First-principles data

| formula | space group | case | method | remark | result |
|---|---|---|---|---|---|
| tetragonal V$_2$CN(110) slab | P4/mmm | 6.2 Å slab | DFT (PBEsol) | - | D(E) averaged from about 0.2 eV below to about 0.2 eV above E$_F$ 0.890 states/eV per atom |
| tetragonal MnNiZn$_2$ | P4/mmm | - | DFT-LDA | - | D(E) averaged from about 0.2 eV below to about 0.2 eV above E$_F$ 0.664 states/eV per atom; ⟨v$_F$⟩ 3.788 10⁵ m/s; spin polarization ratio near the Fermi energy -20.51 %; G$_{VRH}$ 54.88 GPa; VRH-averaged elastic modulus E 147.5 GPa; elastic constant C$_{11}$ 237.2 GPa |
| monoclinic PdNb$_2$S$_6$ | C2/m | 2D form, 1 monolayer | r2SCAN+rVV10 | - | D(E) averaged from about 0.2 eV below to about 0.2 eV above E$_F$ 0.141 states/eV per atom |
| orthorhombic TaWN$_2$(100) slab | Imm2 | 4.4 Å slab | DFT (PBEsol) | - | D(E) averaged from about 0.2 eV below to about 0.2 eV above E$_F$ 0.890 states/eV per atom |
| tetragonal Li$_2$MnCoAs$_2$(001) slab | P$\bar{4}$m2 | 18.7 Å slab | DFT (PBE) | doubtful | D(E) averaged from about 0.2 eV below to about 0.2 eV above E$_F$ 0.581 states/eV per atom; spin polarization ratio near the Fermi energy -15.07 %; maximum atom-resolved spin moment 2.299 Bohr magnetons |
| Ta2Co | I4/mcm | - | DFT (PBE) | - | D(E) averaged from about 0.2 eV below to about 0.2 eV above E$_F$ 0.868 states/eV per atom |
| orthorhombic BaCaSi$_4$(110) slab | C222$_1$ | 19.5 Å slab | PBE+D3(BJ) | - | D(E) averaged from about 0.2 eV below to about 0.2 eV above E$_F$ 0.264 states/eV per atom |
| monoclinic TiTaGe$_2$Si$_2$(100) slab | C2 | 10.6 Å slab | r2SCAN meta-GGA | - | D(E) averaged from about 0.2 eV below to about 0.2 eV above E$_F$ 0.453 states/eV per atom |
| rhombohedral silver(10$\bar{1}$1) slab | R$\bar{3}$m | 12.3 Å slab | r2SCAN meta-GGA | - | D(E) averaged from about 0.2 eV below to about 0.2 eV above E$_F$ 0.272 states/eV per atom |
| C54 TiSi2 | Fddd | (001) surface, 12.7 Å film | DFT (PBE) | - | D(E) averaged from about 0.2 eV below to about 0.2 eV above E$_F$ 0.557 states/eV per atom |
| CrB-type CaSi | Cmcm | (001) surface, 7.8 Å film | PW91 | - | D(E) averaged from about 0.2 eV below to about 0.2 eV above E$_F$ 0.492 states/eV per atom |
| monoclinic TiMo$_5$(100) slab | P2/m | 5.5 Å slab | WC | - | D(E) averaged from about 0.2 eV below to about 0.2 eV above E$_F$ 1.224 states/eV per atom |
| Mg2Zn | P-62m | (10-10) surface, 18.5 Å film | WC | - | D(E) averaged from about 0.2 eV below to about 0.2 eV above E$_F$ 0.334 states/eV per atom |
| trigonal CSi$_3$ | P3m1 | - | DFT (PBE) | - | D(E) averaged from about 0.2 eV below to about 0.2 eV above E$_F$ 0.243 states/eV per atom; ⟨v$_F$⟩ 5.575 10⁵ m/s |
| rock salt silicon carbide(001) slab | - | 4.1 Å slab | PW91 | - | D(E) averaged from about 0.2 eV below to about 0.2 eV above E$_F$ 0.527 states/eV per atom |
| nickel germanide | - | (100)-oriented film, film thickness ~8 Å | PBE+SOC | - | D(E) averaged from about 0.2 eV below to about 0.2 eV above E$_F$ 0.570 states/eV per atom |